Computed values

Compound; Space group; System; Theory; Remark; Result
PtZrGe; P63mc; -; r2SCAN; doubtful; "directionally averaged bare plasma frequency 1.984 eV; Drude plasma frequency for light polarized in the basal plane 2.190 eV; intraband plasma energy for polarisation parallel to the c axis 1.490 eV"
YScTe; P4/nmm; -; r2SCAN; -; "directionally averaged bare plasma frequency 3.177 eV; Drude plasma frequency for light polarized in the basal plane 3.357 eV; intraband plasma energy for polarisation parallel to the c axis 2.780 eV; direction-averaged ρλ 17.24 10⁻¹⁶ Ω m²; bulk resistivity × MFP, basal plane 15.91 10⁻¹⁶ Ω m²; ρλ product along [001] 20.70 10⁻¹⁶ Ω m²"
InNi4Y; F-43m; -; PBEsol; -; "directionally averaged bare plasma frequency 3.026 eV; direction-averaged ρλ 14.68 10⁻¹⁶ Ω m²; polycrystalline Poisson's ratio ν (Hill average) 0.323; isotropic aggregate VP 5.186 km/s; polycrystalline shear wave velocity 2.654 km/s; θD from elastic constants 367.5 K"
SnTi3C; Pm-3m; -; PBEsol; -; "directionally averaged bare plasma frequency 1.797 eV; direction-averaged ρλ 22.77 10⁻¹⁶ Ω m²; polycrystalline Poisson's ratio ν (Hill average) 0.378; isotropic aggregate VP 5.969 km/s; polycrystalline shear wave velocity 2.646 km/s; θD from elastic constants 362.3 K"
BaGe2; R-3m; on the lattice of SrGe2; r2SCAN; doubtful: two programs disagree under PBEsol; "directionally averaged bare plasma frequency 1.547 eV; Drude plasma frequency for light polarized in the basal plane 1.455 eV; direction-averaged ρλ 86.50 10⁻¹⁶ Ω m²; bulk resistivity × MFP, basal plane 91.16 10⁻¹⁶ Ω m²"
ZnSr3N; Pm-3m; -; PBEsol; -; "directionally averaged bare plasma frequency 3.003 eV; direction-averaged ρλ 21.87 10⁻¹⁶ Ω m²; polycrystalline Poisson's ratio ν (Hill average) 0.232; isotropic aggregate VP 4.225 km/s; polycrystalline shear wave velocity 2.496 km/s; θD from elastic constants 271.9 K"
Pd2AgSn; P4/mmm; -; PBEsol; -; "directionally averaged bare plasma frequency 6.552 eV; Drude plasma frequency for light polarized in the basal plane 7.066 eV; intraband plasma energy for polarisation parallel to the c axis 5.379 eV; direction-averaged ρλ 9.014 10⁻¹⁶ Ω m²; bulk resistivity × MFP, basal plane 8.128 10⁻¹⁶ Ω m²; ρλ product along [001] 11.53 10⁻¹⁶ Ω m²"
RbSr2Ca3; P4/mmm; -; PBEsol; doubtful; "directionally averaged bare plasma frequency 2.453 eV; Drude plasma frequency for light polarized in the basal plane 2.627 eV; bulk resistivity × MFP, basal plane 26.89 10⁻¹⁶ Ω m²"